DFT results

crystal  functional  remark  result
Nb5Se4(110) (I4/m)/indium oxide (110) (Ia-3)  r2SCAN+rVV10  this method failed a lab check: work of separation  work of separation 1.24 J/m2
interface between silver(111) and Al-terminated 211 MAX-structured vanadium aluminum carbide (0001)  r2SCAN+rVV10  -  work of separation 2.48 J/m2; adhesion energy Wad (capped at twice the metal's surface energy) 2.48 J/m2; Young's contact angle 3 degrees; equilibrium interfacial distance d0 2.29 Å
lanthanum monosulfide (100) (Fm-3m)/AlInAs2(001) (P-4m2) [zincblende (100)]  r2SCAN+rVV10  this method failed a lab check: work of separation  work of separation 1.43 J/m2
V2MoO8(010) (Cmm2)/tin sesquisulfide (101) (Pnma)  r2SCAN+rVV10  -  work of separation 0.62 J/m2; smallest cross-interface atomic separation 2.08 Å; interface dipole (ID) 1.57 eV
Fm-3m NaF(100) on Fm-3m ZrO2(111)  r2SCAN+rVV10  -  work of separation 0.60 J/m2; smallest cross-interface atomic separation 2.17 Å; interface dipole (ID) -1.92 eV
interface between antimony(0001) and rock salt-structured zirconium carbide (001)  r2SCAN+rVV10  -  work of separation 0.71 J/m2; adhesion energy Wad (capped at twice the metal's surface energy) 0.60 J/m2; Young's contact angle 0 degrees; equilibrium interfacial distance d0 2.71 Å
Cu(001) on B2O3(01−11) (trigonal boria structure)  r2SCAN+rVV10  this method failed a lab check: a work of adhesion's change between two substrates  work of separation 0.34 J/m2; adhesion energy Wad (capped at twice the metal's surface energy) 0.34 J/m2; Young's contact angle 146 degrees
interface between nickel(111) and Sr-terminated orthorhombic perovskite-structured strontium stannate (010)  r2SCAN+rVV10  this method failed a lab check: a work of adhesion's change between two substrates  work of separation 1.24 J/m2; adhesion energy Wad (capped at twice the metal's surface energy) 1.24 J/m2; Young's contact angle 120 degrees
tungsten diboride (0001) (P63/mmc)/platinum ditelluride (0001) (P-3m1)  r2SCAN+rVV10  -  work of separation 2.22 J/m2; smallest cross-interface atomic separation 2.67 Å; contact potential difference 0.42 eV
Pm-3m Pd3Sn(111) on Pm-3m ScPd3(111)  r2SCAN+rVV10  -  work of separation 3.50 J/m2; smallest cross-interface atomic separation 2.78 Å; contact potential difference 0.24 eV
Ba2ZnO3(001) (C2/c)/copper aluminum oxide (10-10) (P63/mmc)  r2SCAN+rVV10  -  work of separation 1.01 J/m2; smallest cross-interface atomic separation 1.82 Å; interface dipole (ID) -1.68 eV
hafnium oxide (001) (P42/nmc)/Mg3NF3(100) (Pm-3m)  r2SCAN+rVV10  -  work of separation 1.02 J/m2; smallest cross-interface atomic separation 2.00 Å; interface dipole (ID) 0.77 eV
NiAl(110) on Ga2O3(11−20) (corundum structure)  r2SCAN+rVV10  this method failed its lab check  work of separation 1.51 J/m2; adhesion energy Wad (capped at twice the metal's surface energy) 1.51 J/m2; Young's contact angle 104 degrees
Ga(010) on ZnF2(100) (rutile structure)  r2SCAN+rVV10  this method failed a lab check: a work of adhesion's change between two substrates  work of separation 0.98 J/m2; adhesion energy Wad (capped at twice the metal's surface energy) 0.98 J/m2; Young's contact angle 105 degrees
Fd-3m YRh2(100) on I4/mmm K2MgH4(001)  r2SCAN+rVV10  this method failed a lab check: work of separation  work of separation 0.94 J/m2
strontium cyanamide (01-12) (R-3m)/RbLuO2(10-11) (R-3m)  r2SCAN+rVV10  -  work of separation 0.63 J/m2; smallest cross-interface atomic separation 2.51 Å; interface dipole (ID) 2.65 eV
molybdenum disilicide (110) (I4/mmm)/zirconium monogermanide (001) (Pnma)  r2SCAN+rVV10  -  work of separation 2.75 J/m2; smallest cross-interface atomic separation 2.55 Å; contact potential difference 0.34 eV
interface between aluminum(001) and rock salt-structured potassium chloride (001)  r2SCAN+rVV10  this method failed a lab check: a work of adhesion's change between two substrates  work of separation 0.24 J/m2; adhesion energy Wad (capped at twice the metal's surface energy) 0.24 J/m2; Young's contact angle 143 degrees
carbon(0001) (P63/mmc)/strontium zirconate (100) (Pm-3m)  r2SCAN+rVV10  this method failed a lab check: work of separation  work of separation 0.43 J/m2
tantalum dioxide (100) (P42/mnm)/strontium peroxide (001) (I4/mmm)  r2SCAN+rVV10  this method failed a lab check: work of separation  work of separation 0.32 J/m2
AlInAs2(112) (P-4m2) [zincblende (110)]/copper indium diselenide (110) (I-42d), lattice match 2  r2SCAN+rVV10  -  work of separation 1.34 J/m2; min. cross-interface atomic distance 2.35 Å; interfacial dipole step Δ_dip -0.12 eV
titanium monoboride (101) (Pnma)/hafnium disulfide (0001) (P-3m1)  r2SCAN+rVV10  this method failed a lab check: work of separation  work of separation 2.35 J/m2
P213 PdGa(100) on Fm-3m PbS(100)  r2SCAN+rVV10  this method failed a lab check: work of separation  work of separation 0.92 J/m2
ThNi2(10-10) (P6/mmm)/lanthanum indate (100) (Pnma)  r2SCAN+rVV10  this method failed a lab check: work of separation  work of separation 2.70 J/m2